{"compound": "monoclinic GaPoBr", "space_group": "P2₁/c", "system": "Nd dopant on a Ga site (Nd_Ga)", "method": "r²SCAN+rVV10 with HSE06 band edges", "remark": "4f levels left out", "transition level above valence band (+1/0) [eV]": 0.22, "transition level below conduction band (+1/0) [eV]": 1.98}
{"compound": "tetragonal tungsten dioxide", "space_group": "P4₂/mnm", "method": "r²SCAN+U", "energy of formation [eV per atom]": -1.99, "experimental value": "WO2 (P21/c): formation enthalpy = -589.5 kJ/mol (298.15 K)"}
{"compound": "hexagonal K₂HfH₆", "space_group": "P6̄2m", "system": "Ta dopant on a Hf site (Ta_Hf)", "method": "r²SCAN with HSE06 band edges", "transition level above valence band (+1/0) [eV]": 3.97, "transition level below conduction band (+1/0) [eV]": 0.91, "transition level above valence band (0/-1) [eV]": 4.35, "transition level below conduction band (0/-1) [eV]": 0.53}
{"compound": "orthorhombic Na₄AgF₅", "space_group": "Immm", "system": "interstitial H atom (Hᵢ)", "method": "HSE06", "transition level above valence band (+1/-1) [eV]": 2.43, "transition level below conduction band (+1/-1) [eV]": 1.25}